{"formula": "a-SiO2 terminated by OH at an areal density of 4.1 nm⁻²", "case": "band of the antisymmetric Si-O stretch of O bonded to C and Si (mixed with the skeletal bend at Si bonded to C and three O; one mode per cell) at the reacting site after the step O-H* + SiPh(OMe)3 → O-SiPh(OMe)2* + MeOH, lateral cell size 1.5 nm²", "xc": "rev-vdW-DF2", "remark": "such values missed their lab check in r2SCAN+rVV10; one small patch, and a learned potential made the glass; the product may have lower forms", "harmonic wavenumber [cm-1]": 810}
{"formula": "gaseous RhCl3⁺", "case": "quartet, cation of: rhodium trichloride", "xc": "ωB97X-D3(BJ)", "remark": "a ground state's spin is unsure", "harmonic wavenumber (mode 1 of 6 in ascending order) [cm-1]": 92, "harmonic wavenumber (mode 2 of 6 in ascending order) [cm-1]": 108, "harmonic wavenumber (mode 3 of 6 in ascending order) [cm-1]": 119, "harmonic wavenumber (mode 4 of 6 in ascending order) [cm-1]": 433, "harmonic wavenumber (mode 5 of 6 in ascending order) [cm-1]": 477, "harmonic wavenumber (mode 6 of 6 in ascending order) [cm-1]": 499}
{"formula": "β-Si3N4", "sg": "No. 176", "case": "(B_Si + Ti_Si) complex, charge -1, Cs symmetry, local vibrational mode: the highest of 3, mostly of atoms other than the defect's B, in a phonon gap", "xc": "r2SCAN", "remark": "its lab check passed, but had no case like this", "harmonic wavenumber [cm-1]": 794, "harmonic wavenumber (¹⁰B in place of ¹¹B at the defect's B) [cm-1]": 795, "harmonic wavenumber (¹⁵N in place of ¹⁴N at an N 1.67 Å from the defect's B) [cm-1]": 785}
{"formula": "Si", "case": "(Se_Si + Cl_i) complex, charge +1, Cs symmetry, local vibrational mode: the only one, mainly a stretch of Si-Cl", "xc": "PBEsol at r²SCAN's lattice", "harmonic wavenumber (64-site cell, one k-point) [cm-1]": 531}
{"formula": "(110)-oriented germanium with hydrogen surface termination outside the reaction site", "case": "band of the scissor of PH2 bonded to Ge (one mode per cell) at the reacting site after the step PH3(g) → PH2* + H* (at two bonded surface atoms (bare Ge and bare Ge)), lateral cell size 1.4 nm²", "xc": "PBEsol", "remark": "the product may have lower forms", "harmonic wavenumber [cm-1]": 1022}
{"formula": "HfO2(-111) (monoclinic, clean surface)", "case": "band of the C-H stretch of CH3 bonded to N (the highest in wavenumber of 3 such; one mode per cell) at the reacting site after the step SiMe3(NMe2) → SiMe3* + NMe2*, lateral cell size 1.3 nm²", "xc": "rev-vdW-DF2", "remark": "such values missed their lab check in r2SCAN+rVV10; the product may have lower forms", "harmonic wavenumber [cm-1]": 3081}
{"formula": "GaN", "case": "(Si_Ga + N_i) complex, charge 0, Cs symmetry, local vibrational mode: the highest of 11", "xc": "RPBE at r²SCAN's lattice", "harmonic wavenumber [cm-1]": 1143}
{"formula": "gaseous SiH3⁻", "case": "singlet, anion of: silyl radical", "xc": "ωB97X-D3(BJ)", "harmonic wavenumber (mode 1 of 6 in ascending order) [cm-1]": 877, "harmonic wavenumber (mode 2 of 6 in ascending order) [cm-1]": 970, "harmonic wavenumber (mode 3 of 6 in ascending order) [cm-1]": 971, "harmonic wavenumber (mode 4 of 6 in ascending order) [cm-1]": 1924, "harmonic wavenumber (mode 5 of 6 in ascending order) [cm-1]": 1924, "harmonic wavenumber (mode 6 of 6 in ascending order) [cm-1]": 1946}
{"formula": "gaseous NbH2", "case": "name: niobium dihydride", "xc": "ωB97X-D3(BJ)", "harmonic wavenumber (mode 1 of 3 in ascending order) [cm-1]": 606, "harmonic wavenumber (mode 2 of 3 in ascending order) [cm-1]": 1717, "harmonic wavenumber (mode 3 of 3 in ascending order) [cm-1]": 1720}
{"formula": "bare Ru(0001)", "case": "band of the antisymmetric deformation of CH3 bonded to N (mixed with the umbrella of CH3 bonded to N; the higher in wavenumber of 2 such; 2 modes per cell) at the reacting site before the step NMe2* + H* → HNMe2 (earlier: HNMe2 dissociates at a bond to H), 1.0 nm² cell", "xc": "PBEsol", "remark": "such values missed their lab check in r2SCAN+rVV10", "harmonic wavenumber (intensity-weighted mean) [cm-1]": 1424}
{"formula": "hydroxylated bixbyite In2O3(111) surface with 3.4 bridging OH/nm²", "case": "band of the umbrella of CH3 bonded to Si (3 modes per cell) at the reacting site after the step O-H* + SiMe3(NMe2) → O-SiMe3* + HNMe2, lateral cell size 1.8 nm²", "xc": "PBEsol", "remark": "such values missed their lab check in r2SCAN+rVV10; the product may have lower forms", "harmonic wavenumber (intensity-weighted mean) [cm-1]": 1196}
{"formula": "hydroxylated α-Al2O3(0001) (15.3 bridging OH/nm²)", "case": "gain peak (mostly the antisymmetric C-H stretch of CH3 bonded to C; the higher in wavenumber of 2 such) in the infrared difference spectrum (after less before, reacting groups only, field normal to the surface, 20 cm-1 line width) of the step O-H* + Hf(MeCp)2Me(OMe) → O-Hf(MeCp)2(OMe)* + CH4, lateral cell size 1.4 nm²", "xc": "r²SCAN+rVV10", "remark": "such values missed their lab check in r2SCAN+rVV10; the product may have lower forms", "harmonic wavenumber [cm-1]": 3079}
{"formula": "gaseous SeOF2", "case": "name: difluorooxoselenium", "xc": "ωB97X-D3(BJ)", "harmonic wavenumber (mode 1 of 6 in ascending order) [cm-1]": 279, "harmonic wavenumber (mode 2 of 6 in ascending order) [cm-1]": 303, "harmonic wavenumber (mode 3 of 6 in ascending order) [cm-1]": 379, "harmonic wavenumber (mode 4 of 6 in ascending order) [cm-1]": 660, "harmonic wavenumber (mode 5 of 6 in ascending order) [cm-1]": 699, "harmonic wavenumber (mode 6 of 6 in ascending order) [cm-1]": 1111}
{"formula": "gaseous Nb(O)H2⁺", "case": "triplet, rearranged, cation of: dihydridooxoniobium", "xc": "ωB97X-D3(BJ)", "remark": "a ground state's spin is unsure", "harmonic wavenumber (mode 1 of 6 in ascending order) [cm-1]": 209, "harmonic wavenumber (mode 2 of 6 in ascending order) [cm-1]": 451, "harmonic wavenumber (mode 3 of 6 in ascending order) [cm-1]": 808, "harmonic wavenumber (mode 4 of 6 in ascending order) [cm-1]": 1048, "harmonic wavenumber (mode 5 of 6 in ascending order) [cm-1]": 1128, "harmonic wavenumber (mode 6 of 6 in ascending order) [cm-1]": 3911}
{"formula": "β-SiC", "case": "C_Si center, 3C polytype, charge 0, Td symmetry, local vibrational mode: the highest of 2, mostly of atoms other than the defect's C, in a phonon gap", "xc": "r2SCAN", "remark": "its lab check passed, but had no case like this", "harmonic wavenumber [cm-1]": 709}
{"formula": "hydroxylated hexagonal La2O3(0001), with 10.0 OH per nm²", "case": "band of the bend of OH bonded to three La (mixed with the skeletal bend at OH bonded to three La; antisymmetric La-O stretch of OH bonded to three La; the 6th highest in wavenumber of 6 such; 10 modes per cell), 1.2 nm² cell", "xc": "r²SCAN+rVV10", "remark": "such values missed their lab check in r2SCAN+rVV10; one of several forms of this termination; less sure, as it couples to atoms that were held", "harmonic wavenumber (intensity-weighted mean) [cm-1]": 397, "harmonic wavenumber with D in place of H [cm-1]": 323}
{"formula": "hydroxylated monoclinic ZrO2(-111) slab carrying 2.3 terminal OH groups, 2.3 bridging OH groups and 2.3 H2O molecules per square nanometer", "case": "band of the O-H stretch of hydrogen-bonded OH2 bonded to Zr (3 modes per cell), lateral cell size 1.3 nm²", "xc": "rev-vdW-DF2", "remark": "such values missed their lab check in r2SCAN+rVV10", "harmonic wavenumber (intensity-weighted mean) [cm-1]": 2789}
{"formula": "AlAs", "case": "(O_As + H_i) complex, charge 0, Cs symmetry, local vibrational mode: the 3rd highest of 10 found about its light atoms, a bend or wag of H across its bonds to Al and Al", "xc": "RPBE at r²SCAN's lattice", "remark": "further local modes may be missing", "harmonic wavenumber (64-site cell, one k-point) [cm-1]": 596}
{"formula": "rutile TiO2", "sg": "P42/mnm", "case": "interstitial H, charge +1, Cs symmetry, local vibrational mode: the highest of 2, mainly a stretch of O-H", "xc": "r2SCAN", "remark": "the perfect host has unstable modes in r2SCAN", "harmonic wavenumber [cm-1]": 3527, "harmonic wavenumber (D in place of the defect's H) [cm-1]": 2566, "harmonic wavenumber (¹⁸O in place of ¹⁶O at an O 0.98 Å from the defect's H) [cm-1]": 3516}
{"formula": "InGaZnO4", "sg": "No. 10", "case": "(F_i + H_i) complex, Ga and Zn ordered in rows, charge 0, C1 symmetry, local vibrational mode: the 3rd highest of 6, a bend or wag of H across its bond to O", "xc": "PBEsol at r²SCAN's lattice", "harmonic wavenumber (84-site cell, one k-point) [cm-1]": 818}
{"formula": "HfSiO4", "sg": "No. 141", "case": "(Al_Si + H_i) complex, charge 0, C1 symmetry, local vibrational mode: the 3rd highest of 4, a bend or wag of H across its bond to O, in a phonon gap", "xc": "RPBE at r²SCAN's lattice", "remark": "its lab check passed, but had no case like this", "harmonic wavenumber [cm-1]": 786}
{"formula": "gaseous YH3⁺", "case": "doublet, rearranged, cation of: yttrium trihydride", "xc": "ωB97X-D3(BJ)", "harmonic wavenumber (mode 1 of 6 in ascending order) [cm-1]": 234, "harmonic wavenumber (mode 2 of 6 in ascending order) [cm-1]": 454, "harmonic wavenumber (mode 3 of 6 in ascending order) [cm-1]": 836, "harmonic wavenumber (mode 4 of 6 in ascending order) [cm-1]": 954, "harmonic wavenumber (mode 5 of 6 in ascending order) [cm-1]": 1618, "harmonic wavenumber (mode 6 of 6 in ascending order) [cm-1]": 3776}
{"formula": "gaseous VOBr⁻", "case": "quartet, anion of: bromooxovanadium", "xc": "ωB97X-D3(BJ)", "harmonic wavenumber (mode 1 of 3 in ascending order) [cm-1]": 106, "harmonic wavenumber (mode 2 of 3 in ascending order) [cm-1]": 247, "harmonic wavenumber (mode 3 of 3 in ascending order) [cm-1]": 949}
{"formula": "gaseous AlH2⁺", "case": "singlet, cation of: aluminium dihydride", "xc": "ωB97X-D3(BJ)", "harmonic wavenumber (mode 1 of 4 in ascending order) [cm-1]": 568, "harmonic wavenumber (mode 2 of 4 in ascending order) [cm-1]": 568, "harmonic wavenumber (mode 3 of 4 in ascending order) [cm-1]": 2061, "harmonic wavenumber (mode 4 of 4 in ascending order) [cm-1]": 2145}